Computed values

[r²SCAN ΔSCF on r²SCAN+rVV10 geometries] hydroxylated monoclinic HfO2(-111), with 2.3 terminal OH and 2.3 bridging OH per nm², O atom (in C8H8O2Ru; bonded to C) of the adsorbed product of the step Ru(chd)(CO)3 → Ru(chd)(CO)2* + CO (chd = 1,3-cyclohexadiene), coverage 0.76 per nm² (remark: its lab check passed, but had no case like this; the product may have lower forms): O 1s XPS binding energy referred to the vacuum level of the surface before adsorption and calibrated to a single measured peak = 538.15 eV, O 1s chemical shift referenced to the substrate's own O 1s line = 2.94 eV, initial-state contribution to the O 1s core-level shift relative to the substrate peak = 2.10 eV, relaxation contribution to the O 1s chemical shift with respect to the substrate peak = 0.84 eV
[HSE06 ΔSCF on r²SCAN+rVV10 geometries] hydroxyl-covered monoclinic ZrO2(-111) with a bridging OH density of 4.5 × 10¹⁴ cm⁻², O atom (bonded to Ru; accepting an H bond from O; one of 2 alike) of intact adsorbed RuO4, adsorbate coverage of 0.75 per nm² (remark: its lab check passed, but had no case like this; a bond of the surface opens; less sure, as electrons probably drifted into a level that the hole pulls down): O 1s XPS binding energy referred to the vacuum level of the surface before adsorption and calibrated to a single measured peak = 535.90 eV, O 1s chemical shift referenced to the substrate's own O 1s line = 1.27 eV
[HSE06 ΔSCF on r²SCAN+rVV10 geometries] α-cristobalite SiO2(101) slab with single (Q3) silanols at a coverage of 4.9 nm⁻², O atom (in C13H17HfO; bonded to C and Hf; accepting 2 H bonds from O) of the adsorbed product of the step O-H* + Hf(MeCp)2Me(OMe) → O-Hf(MeCp)2(OMe)* + CH4, adsorbate coverage of 0.61 per nm² (remark: its lab check passed, but had no case like this; the product may have lower forms): O 1s XPS binding energy referred to the vacuum level of the surface before adsorption and calibrated to a single measured peak = 537.05 eV, O 1s chemical shift referenced to the substrate's own O 1s line = -0.91 eV
[PBEsol ΔSCF on r²SCAN+rVV10 geometries] amorphous InGaZnO4 bearing 6.9 OH groups per square nanometer, surface O atom (bonded to 2 Zn, and to Al of the adsorbate; 0.2 Å below the adsorbate-free surface's top heavy atom) beside the adsorbed product of the step O-AlCl2* + H2O → O-AlCl(OH)* + HCl (earlier: AlCl3 monomer binds at O-H and loses Cl as HCl), adsorbate coverage of 0.86 per nm² (remark: its lab check passed, but had no case like this; one small patch, and a learned potential made the glass; the surface is metastable, as it has a lower form; the product may have lower forms): O 1s XPS binding energy referred to the vacuum level of the surface before adsorption and calibrated to a single measured peak = 534.91 eV, O 1s chemical shift referenced to the substrate's own O 1s line = 0.26 eV
[PBEsol ΔSCF on r²SCAN+rVV10 geometries] Si(100)-(2×1), with one Cl on each dimer atom, O atom (in C2HF3O2; bonded to C, and to Si of the surface) of reacted CF3COOH (inserted into a surface Si-Si bond), coverage 0.85 per nm² (remark: other products may be lower): O 1s XPS binding energy referred to the vacuum level of the surface before adsorption and calibrated to a single measured peak = 537.61 eV
[r²SCAN ΔSCF on r²SCAN+rVV10 geometries] Ir(111), with a quarter layer of O in fcc hollows (2×2), surface O atom (bonded to Ir, and to C of the adsorbate; 0.8 Å above the adsorbate-free surface's top heavy atom) beside reacted EtCOOH (split into C3H5O (on Ir and O) and OH (on Ir)), coverage 0.98 per nm² (remark: its lab check passed, but had no case like this; other products may be lower): O 1s binding energy (referenced to the Fermi level, calibrated to one measured line) = 531.04 eV
[PBEsol ΔSCF on r²SCAN+rVV10 geometries] bare alpha-Al2O3 (0001), surface O atom (bonded to H and 3 Al; 0.1 Å below the adsorbate-free surface's top heavy atom) beside reacted H2S (split into SH (on Al) and H (on O)), adsorbate coverage of 0.73 per nm² (remark: its lab check passed, but had no case like this; other products may be lower): O 1s XPS binding energy referred to the vacuum level of the surface before adsorption and calibrated to a single measured peak = 537.81 eV, O 1s chemical shift referenced to the substrate's own O 1s line = 2.35 eV
[RPBE ΔSCF on r²SCAN+rVV10 geometries] bare TiN(100), O atom (bonded to C, and to Ti of the surface) of intact adsorbed tBuCOOH, coverage 0.86 per nm² (remark: its lab check passed, but had no case like this; at best metastable, as a reacted form is lower; the hole is probably overscreened in this small cell): O 1s binding energy (referenced to the Fermi level, calibrated to one measured line) = 531.22 eV
[r²SCAN ΔSCF on r²SCAN+rVV10 geometries] Mo(110) with one threefold-site O atom per two top-layer Mo atoms (2×1 periodicity), O atom (bonded to C, and to 2 Mo of the surface) of intact adsorbed tricarbonyl(1,3-cyclohexadiene)ruthenium, adsorbate coverage of 0.89 per nm² (remark: its lab check passed, but had no case like this; at best metastable, as a reacted form is lower): O 1s binding energy (referenced to the Fermi level, calibrated to one measured line) = 531.41 eV
[RPBE ΔSCF on r²SCAN+rVV10 geometries] uncovered (0001) face of ruthenium, O atom (bonded to C, and to Ru of the surface) of intact adsorbed HCOOH, adsorbate coverage of 0.99 per nm² (remark: at best metastable, as a reacted form is lower): O 1s binding energy (referenced to the Fermi level, calibrated to one measured line) = 532.25 eV
[r²SCAN ΔSCF on r²SCAN+rVV10 geometries] gaseous bis(1-dimethylamino-2-methyl-2-propoxo)nickel (Ni(dmamp)2), O atom (bonded to C and Ni; one of 2 alike), free molecule (remark: its lab check passed, but lacked some of these elements): oxygen 1s ionisation energy referred to the vacuum level and calibrated against one measured line = 535.01 eV, O 1s XPS peak shift in binding energy, referenced to O with 2 bonded H neighbours in H2O vapour = -4.89 eV, O 1s initial-state shift vs. O bound to 2 H in H2O(g) = -2.04 eV, screening term in ΔEB(O 1s) relative to O bound to 2 H in H2O(g) = -2.85 eV
[LAK ΔSCF on r²SCAN geometries] amorphous HfO2 between Pt(111) electrodes, O atom (bonded to 3 Hf at 2.04 to 2.16 Å; 4.8 Å into the amorphous HfO2 from the electrode's outer plane) in a stack (remark: atoms' shifts narrowly missed their lab check; one small model of the interface; the stack has a lower, rebuilt form; the oxide's binding energies are probably too high): O 1s binding energy relative to the Fermi level, calibrated to one measured line = 529.91 eV
[PBEsol ΔSCF on r²SCAN+rVV10 geometries] uncovered (111) face of platinum, O atom (in C5MoO5; bonded to C; O-C 1.14 Å; one of 2 alike) of the adsorbed product of the step Mo(CO)6 → Mo(CO)5* + CO*, adsorbate coverage of 0.94 per nm² (remark: its lab check passed, but had no case like this; the program warned about the relaxation's electronic state; the product may have lower forms): O 1s binding energy (referenced to the Fermi level, calibrated to one measured line) = 532.04 eV